Simulation summary

PdNi (space group R-3m, No. 166); PBEsol; total magnetic moment per atom 0.54 μ_B/atom